{"formula": "CaPdAuGa₂", "case": "thin film exposing the (100) face, approximately 8 Å thick, indexed in the ordered unit cell, with Cd on the outermost Au sites", "xc": "HSE", "density of states within about 0.2 eV of the Fermi level [states/eV per atom]": 0.422}
{"formula": "(110)-oriented Zr₅Zn₄Ga surface", "sg": "P4/mmm", "case": "thickness t = 4.4 Å", "xc": "GGA-PBEsol", "density of states within about 0.2 eV of the Fermi level [states/eV per atom]": 1.294}
{"formula": "(110)-oriented Sc₃Pd₂Cu surface", "sg": "P4/mmm", "case": "thickness t = 9.2 Å", "xc": "GGA-PBEsol", "remark": "doubtful", "density of states within about 0.2 eV of the Fermi level [states/eV per atom]": 0.714}
{"formula": "(0001)-oriented Pt₂Te surface", "sg": "P6₃/mmc", "case": "thickness t = 4.3 Å", "xc": "r2SCAN+SOC", "density of states within about 0.2 eV of the Fermi level [states/eV per atom]": 0.762}
{"formula": "(100)-oriented La₅CoAu₂ surface", "sg": "Pbam", "case": "thickness t = 13.5 Å", "xc": "HISS", "density of states within about 0.2 eV of the Fermi level [states/eV per atom]": 0.749}
{"formula": "Pd8GaTe2", "sg": "P-1", "case": "(001) surface, 12.7 Å film", "xc": "r2SCAN+SOC", "density of states within about 0.2 eV of the Fermi level [states/eV per atom]": 0.436}
{"formula": "(112̄0)-oriented V₂Fe surface", "sg": "P3̄m1", "case": "thickness t = 8.1 Å", "xc": "r²SCAN", "density of states within about 0.2 eV of the Fermi level [states/eV per atom]": 0.948}
{"formula": "(110)-oriented ScHfIrCu surface", "sg": "F4̄3m", "case": "thickness t = 6.8 Å", "xc": "GGA-PBEsol", "density of states within about 0.2 eV of the Fermi level [states/eV per atom]": 0.641}
{"formula": "Ti2W2C3", "sg": "C2/m", "xc": "GGA-PBEsol", "density of states within about 0.2 eV of the Fermi level [states/eV per atom]": 0.338}
{"formula": "RhCu", "sg": "I4₁/amd", "xc": "GGA-PBEsol", "density of states within about 0.2 eV of the Fermi level [states/eV per atom]": 1.346, "mean Fermi velocity [10⁵ m/s]": 2.262, "shear modulus (Hill average) [GPa]": 81.49, "Young's modulus (Hill average) [GPa]": 218.3, "elastic constant C11 [GPa]": 283.7, "elastic constant C12 [GPa]": 199.3}
{"formula": "Hf3SiC", "sg": "Cmcm", "case": "(110) surface, 13.0 Å film", "xc": "GGA-PBEsol", "density of states within about 0.2 eV of the Fermi level [states/eV per atom]": 0.614}
{"formula": "(100)-oriented Ta₂WMo₆ surface", "sg": "C2/m", "case": "thickness t = 12.2 Å", "xc": "GGA-PBEsol", "density of states within about 0.2 eV of the Fermi level [states/eV per atom]": 0.663}
{"formula": "Pd₂AgZn₆", "sg": "P6̄2m", "xc": "HISS", "density of states within about 0.2 eV of the Fermi level [states/eV per atom]": 0.225}
{"formula": "ordered SrZnGe₀.₅Sn₀.₅", "sg": "P6̄m2", "xc": "r2SCAN+rVV10", "density of states within about 0.2 eV of the Fermi level [states/eV per atom]": 0.237}
{"formula": "Hf2ZrC3", "sg": "I4/mmm", "case": "(110) surface, 4.6 Å film", "xc": "DFT-LDA", "density of states within about 0.2 eV of the Fermi level [states/eV per atom]": 0.132}
{"formula": "(110)-oriented CaLa₄Au₅ surface", "sg": "P4/mmm", "case": "thickness t = 10.4 Å", "xc": "r²SCAN", "density of states within about 0.2 eV of the Fermi level [states/eV per atom]": 0.799}
{"formula": "(110)-oriented TiAuZn₂ surface", "sg": "F4̄3m", "case": "thickness t = 6.6 Å", "xc": "r²SCAN", "density of states within about 0.2 eV of the Fermi level [states/eV per atom]": 0.706}
{"formula": "(010)-oriented TaNb₂W₂Mo surface", "sg": "Amm2", "case": "thickness t = 6.8 Å", "xc": "r2SCAN+SOC", "density of states within about 0.2 eV of the Fermi level [states/eV per atom]": 0.938}
{"formula": "Ta₂WTiC₄", "case": "thin film exposing the (100) face, approx. thickness 9 Å, Zr instead of the outermost Ti", "xc": "r²SCAN", "density of states within about 0.2 eV of the Fermi level [states/eV per atom]": 0.401}
{"formula": "Y3Sc7", "sg": "C2/m", "xc": "HISS", "density of states within about 0.2 eV of the Fermi level [states/eV per atom]": 1.470}
{"formula": "HfNbNiSi2", "sg": "C2/m", "case": "(010) surface, 7.6 Å film", "xc": "GGA-PBEsol", "density of states within about 0.2 eV of the Fermi level [states/eV per atom]": 0.663}
{"formula": "Ti2NbSn", "sg": "Ama2", "xc": "GGA-PBEsol", "density of states within about 0.2 eV of the Fermi level [states/eV per atom]": 1.573, "shear modulus (Hill average) [GPa]": 34.38, "Young's modulus (Hill average) [GPa]": 95.30, "Poisson's ratio (Hill average)": 0.386, "longitudinal speed of sound in a polycrystal [km/s]": 5.061, "transverse speed of sound in a polycrystal [km/s]": 2.179}
{"formula": "(100)-oriented Sc₂Au₂Zn₃ surface", "sg": "C2/m", "case": "thickness t = 13.2 Å", "xc": "r²SCAN", "density of states within about 0.2 eV of the Fermi level [states/eV per atom]": 0.575}
{"formula": "(110)-oriented Ti₂WAl surface", "sg": "P4/mmm", "case": "thickness t = 4.6 Å", "xc": "r2SCAN+rVV10", "density of states within about 0.2 eV of the Fermi level [states/eV per atom]": 1.127}